DFT results

HSE06 hybrid DFT run on diamond cubic Si in Fd-3m, Ge on Si's site next to interstitial C, charge -1, spin 1/2, about Cs symmetry, nucleus: Si with 4 Si at 2.37 to 2.44 Å, 3.37 Å from the atom with the most spin (remark: the isotropic part lacks core polarization) finished: ²⁹Si principal hyperfine coupling constant (smallest in magnitude) = -51.7 MHz, ²⁹Si hyperfine parameter A_2 (principal values ordered by magnitude) = -57.5 MHz, ²⁹Si A-tensor eigenvalue of greatest magnitude = -60.1 MHz
LDA on r²SCAN+rVV10 geometries run on free-standing (001) slab of polar orthorhombic (Pca21) HfO2 with 6 cation layers, polar axis c, 1×2 cell, with 2 × (OH⁻ added on the positive face and H⁺ added on the negative face), doped with 1 Ti for Hf per 52 Å² cell, dopants in the middle layers (remark: not checked against measurements) finished: E_sol (from rutile TiO2, releasing m-HfO2) = 0.232 eV per Ti
RPBE//rev-vdW-DF2 run on fragmentation of surface-bound [Al(N(CH3)2)2(acac)] into Al(N(CH3)2)2 and acac adsorbates on the aluminum/rhodium-terminated (110) facet of RhAl, acac: acetylacetonate (remark: the saddle has no imaginary mode on a rigid slab; the barrier may be too low, as DFT didn't follow the whole path; a much lower path may exist; the reactant is unbound in this method, so this means little) finished: E_a from the adsorbed reactant = 1.29 eV
r²SCAN+rVV10 run on low-cristobalite SiO2(101) (single-silanol coverage: 4.9 nm⁻²), band of the S-H stretch of SH bonded to Hf (one mode per cell) at the reacting site after the step O-HfCl3* + H2S → O-HfCl2(SH)* + HCl (earlier: HfCl4 binds at O-H and loses Cl as HCl), supercell cross-section 1.6 nm² (remark: the product may have lower forms) finished: mean length of the bonds involved in the stretch = 1.343 Å, bond-projected interatomic force constant in Cartesian coordinates = 25.1 eV/Å²
PBEsol with a finer k-mesh on r²SCAN+rVV10 geometries run on polar Pca2_1 Hf0.5Zr0.5O2(001) slab between the (110) faces of two tungsten electrodes shorted together, 8 cation planes thick, ordered alloy, bcc W strained to fit the film, abrupt single-domain model, polarization counted from cubic fluorite, with 1/2 O removed for each outermost cation at its top interface (remark: not checked against measurements) finished: energy difference between polarization states (up minus down) = 0.18 J/m^2
ωB97M-V//ωB97X-D3(BJ) run on gas-phase dissociative electron attachment e⁻ + Ti(NH2)2(NMe2) → Ti(NH2)2 + NMe2⁻ (remark: not checked against measurements) finished: minimum energy thermochemically required for the reaction at 0 K = 3.07 eV
LAK on r²SCAN geometries run on a-InGaZnO4, Zn atom (bonded to 4 O; 2.83 Å from the defect) at interstitial H (charge -1; as a hydroxyl; nearest metals Ga at 2.5 Å, In at 2.6 Å, Zn at 2.8 Å, Zn at 2.9 Å and In at 3.1 Å) (remark: such values missed their lab check; a learned potential made the glass; it may ionize in a larger cell; metals trap two of the electrons, and in HSE06 such forms are almost never as stable as charge +1) finished: ⁶⁷Zn NQCC (C_Q) = 19.0 MHz
a collision-limit estimate on CCSD(T)//PBE0-D3(BJ) run on gas-phase reaction Pd(MeCp)(allyl) → Pd(allyl) + MeCp (remark: not checked against measurements) finished: upper limit of log10 k∞ (k∞ in s⁻¹) at 200 °C = -17.0, upper limit of log10 k∞ (k∞ in s⁻¹) at 300 °C = -10.4, upper limit of log10 k∞ (k∞ in s⁻¹) at 400 °C = -5.8
r²SCAN+rVV10 run on otherwise H-terminated Si(001)-(2×1), reaction Si2H6(g) → SiH3* + SiH3* (dissociative adsorption; SiH3 goes to the Si atom and SiH3 to the C atom) at the two atoms of one dimer (bare Si and bare C), periodic surface cell, 2.36 nm² finished: Si-Si bond length of the newly formed bond in the product = 2.34 Å, Si-C bond length of the newly formed bond in the product = 1.88 Å
HSE06 on r²SCAN+rVV10 geometries run on bulk tetragonal (P42/nmc) HfO2, clamped to the polar phase's lattice in its (100) plane, pseudocubic indices, fourfold axis in the plane along the polar phase's long axis (remark: not checked against measurements) finished: calculated E_gap = 6.28 eV
r2SCAN meta-GGA run on Si_Al substitution at the Σ3 (111)[1-10] STGB in CsCl-type NiAl, boundary loaded with 1.76 solute atoms per nm² (remark: not checked against measurements) finished: energy of segregation from the same kind of site in bulk NiAl to the most stable site (negative if bound) = -0.17 eV
r2SCAN meta-GGA run on amorphous In-Ga-Zn oxide (In:Ga:Zn = 5:1:3), In atom (neighbours O at 2.03, 2.03, 2.09, 2.34 and 2.40 Å; nearest metal Ga at 3.03 Å; 3.08 Å from the defect) at interstitial H (charge +1; as a hydroxyl; nearest metals Zn at 2.4 Å, In at 2.7 Å, In at 2.9 Å, In at 2.9 Å and In at 2.9 Å) (remark: not checked against measurements; a learned potential made the glass; includes a lasting rearrangement of the glass; without the cell's charged background, about 0.2 eV higher per unit of positive charge; with the core hole its sign may differ) finished: initial-state indium 1s core-electron binding energy minus its mean value in the film without defects = 0.22 eV, In 1s binding energy shift without final-state effects, relative to the same atom in the absence of the defect = 0.34 eV
ωB97M-V//ωB97X-D3(BJ) run on reactant complex (RC) of HfI4(g) + Si(NH2)(OSiH3)3(g) → Hf(NHSi(OSiH3)3)I3(g) + HI(g), singlet; second reactant: a molecular model of an amino group on oxide; surface modeled: silicon oxynitride (remark: not checked against measurements) finished: ΔH_298 with respect to the isolated reactants = -128.3 kJ mol⁻¹
HSE06 ΔSCF run on Si3N4/GaN structure with polar interfaces, N atom (bonded to 2 Si at 1.64 to 1.66 Å with an angle of 117°; 2.7 Å from the defect's centre; 3.5 Å into the amorphous Si3N4 from the interface at the Ga face (0001) of GaN) at an N vacancy (charge +1; 5.1 Å into the amorphous Si3N4 from the interface at the Ga face (0001) of GaN) in a stack (remark: atoms' shifts narrowly missed their lab check; one small model of the interface; includes a wider rearrangement of the stack; atoms move off their sites; includes this model's interface dipole) finished: ΔE_B(N 1s) with respect to the mean E_B inside the GaN without the defect = -1.46 eV
r2SCAN meta-GGA run on Pca2₁ HfO2 with 3.12% Mg on cation sites, compensated by vacancies on 1.56% of O sites, (001) layer strained biaxially by +1%, random alloy modelled by a single Hf31MgO63 SQS, no domain walls, long axis as 1 and polarization direction as 3, fluorite taken as the nonpolar reference (remark: not checked against measurements) finished: clamped-film piezoelectric coefficient d33,f along the film normal = -3.97 pm/V
rev-vdW-DF2 run on C2H2 on the mixed cobalt/silicon-terminated CoSi (100) surface (remark: this method missed its lab check on binding energies) finished: adsorption Gibbs free energy ΔG_ads(T, p) at T = 200 °C and p = 10 Pa, harmonic approximation = -0.78 eV, adsorption Gibbs free energy ΔG_ads(T, p) at T = 300 °C and p = 10 Pa, harmonic approximation = -0.51 eV, adsorption Gibbs free energy ΔG_ads(T, p) at T = 400 °C and p = 10 Pa, harmonic approximation = -0.25 eV
r²SCAN+rVV10 run on Si4O5N2 (amorphous), one Kr atom, site of lowest insertion energy in one supercell, nearest atom of the unperturbed glass 2.68 Å from its center, tightest contact Kr–O 2.88 Å (remark: not checked against measurements; a learned potential made the glass) finished: gas insertion energy E_ins (w.r.t. the free gas, negative for binding) = 0.13 eV, ΔZPE of dissolution = 0.02 eV
HSE06 hybrid DFT run on hexagonal close-packed Pb, at the r2SCAN equilibrium geometry finished: ballistic-limit conductance per cross-sectional area, current crossing the (0001) plane = 0.899 ×10¹⁵ S/m², ballistic-limit conductance per cross-sectional area, current crossing the (10-10) plane = 0.835 ×10¹⁵ S/m², ballistic-limit conductance per cross-sectional area, current crossing the (11-20) plane = 0.808 ×10¹⁵ S/m², ballistic-limit conductance per cross-sectional area, current crossing the (10-11) plane = 0.886 ×10¹⁵ S/m²
scalar-relativistic CCSD(T) run on an isolated pair of neutral K and Sr atoms, lowest electronic state found, head-on collision, by centre-of-mass energy (remark: not checked against measurements) finished: apsis of the collision at 1 eV = 3.004 Å, apsis of the collision at 3 eV = 2.399 Å, apsis of the collision at 10 eV = 1.861 Å, apsis of the collision at 30 eV = 1.475 Å, apsis of the collision at 100 eV = 1.104 Å, apsis of the collision at 300 eV = 0.818 Å
PW6B95-D3(BJ)//ωB97X-D3(BJ) run on the reactant complex of the gas-phase oxidative addition Mo(C6H6)(CO)2 + NH3 → MoH(C6H6)(NH2)(CO)2, singlet (remark: not checked against measurements) finished: ΔH_298 with respect to the isolated reactants = -115.4 kJ mol⁻¹
PBEsol on r²SCAN+rVV10 geometries run on a shorted capacitor of tetragonal (P4mm) PbTiO3 (001) between Pd(001) electrodes, 16 cation planes thick, ending in TiO2 below and PbO above, fcc Pd strained to fit the film, abrupt single-domain model (remark: not checked against measurements; carriers spilled into the film in r2SCAN+rVV10, so barriers and fields reflect a pinned band edge, not the interface; such voltages were far off in lab checks, mostly with the wrong sign) finished: V_bi at D = 0 (top electron barrier minus bottom) = 0.69 V
HSE06 hybrid DFT run on a regular O atom near the interface of amorphous Al2O3 on amorphous InGaZnO4, 1.6 Å into the amorphous InGaZnO4 from interface 2, total charge +1, reaction: O-H → H on another O, sought towards the channel's middle (remark: one path at one site in one model; an end point may not be fully relaxed; may include a change elsewhere in the stack; the products have a lower arrangement; not checked against measurements) finished: backward barrier = 0.48 eV
rev-vdW-DF2 run on cyclo[CCHCH2CHCHCHCHCH] surface species on copper (111) finished: minimum bond length from adsorbed-species carbon to surface copper = 2.00 Å, longest C-C bond length in the adsorbate = 1.52 Å
DFT (PBEsol) run on WC in P-6m2, WC-type phase, under pure shear stress on (0001) along [1-100] finished: true (Cauchy) shear stress when sheared by 1.4% = 4.49 GPa, true (Cauchy) shear stress when sheared by 3.5% = 11.1 GPa, true (Cauchy) shear stress when sheared by 7% = 21.6 GPa, true (Cauchy) shear stress when sheared by 10.5% = 30.6 GPa, true (Cauchy) shear stress when sheared by 12.2% = 34.0 GPa, true (Cauchy) shear stress when sheared by 14% = 36.2 GPa